Ca5MgZn2 in I4/mcm was studied in r2SCAN meta-GGA, where its avg. Bader vol. (Ca) equals 19.2 Å^3, its avg. Bader vol. (Mg) equals 68.8 Å^3 and its avg. Bader vol. (Zn) equals 43.7 Å^3.
Within HSE06 hybrid DFT, NH4SmHP3O10 in P-1 (remark: 4f levels left out) is found to have a computed minimum vertical gap between the valence and conduction bands of 7.61 eV.
Within r2SCAN+rVV10, Sr2ZnAsP in Cmc21 is found to have a ΔE_f of -1.1 eV per atom.
Within r2SCAN meta-GGA, Rh2Zn3Ga2 in C2/m is found to have a ρλ along the worst axis of 27.6 ×10⁻¹⁶ Ω m².
Within r2SCAN meta-GGA, ordered IrSn0.5Si0.5 in Pmmn is found to have a cell volume per atom of 17 Å3/atom.
chromium tetraphosphide (CrP4) in C2/c was studied in r2SCAN meta-GGA, where its stiffness matrix element C44 equals 29.5 GPa, its stiffness matrix element C55 equals 73.9 GPa, its stiffness matrix element C66 equals 141 GPa, its stiffness matrix element C15 equals 17.2 GPa, its stiffness matrix element C25 equals 3.6 GPa and its stiffness matrix element C35 equals 40.7 GPa.
Within r2SCAN + spin-orbit coupling, ordered RbGa0.5Al0.5S2 in Fddd is found to have an energy separation of the spin-split valence bands of 0.00 meV, a linear spin-splitting coefficient for holes of 0.00 eV Å, a conduction-band spin splitting of 0.00 meV and a spin-splitting strength α in the conduction band of 0.00 eV Å.
BaPd2InGe in P4/nmm was studied in r2SCAN meta-GGA, where its number of 5p electrons per barium atom in filled states equals 6.0, its centre of gravity of the occupied Ba 5p states with respect to the Fermi energy equals -13.46 eV, its number of 4d electrons per palladium atom in filled states equals 9.4, its centre of gravity of the occupied Pd 4d states with respect to the Fermi energy equals -3.19 eV, its number of 5s electrons per indium atom in filled states equals 1.3 and its centre of gravity of the occupied In 5s states with respect to the Fermi energy equals -5.44 eV.
CsTi2Br9 in P2/c was studied in r2SCAN+rVV10, where its ΔE_f equals -1.5 eV per atom.
Within r2SCAN+rVV10, AlV2Te4 in Fd-3m is found to have a density of states at the Fermi level of 0.29 per eV per atom.
Pd6GeAs2 in P-62m was studied in r2SCAN meta-GGA (remark: metallic, and in good metals electrons carry most of the heat), where its bulk/shear modulus ratio equals 4.98, its longitudinal wave velocity equals 4.43 km s⁻¹, its speed of sound (transverse waves) equals 1.76 km s⁻¹, its average sound velocity equals 2.00 km s⁻¹, its Debye temperature θ_D equals 239 K and its κ_L,min equals 0.72 W/m·K.
Within r2SCAN meta-GGA, MnAu6Zn2 in C2/c is found to have a distance between the nearest gold and zinc atoms of 2.63 Å and a distance between the nearest manganese and gold atoms of 2.75 Å.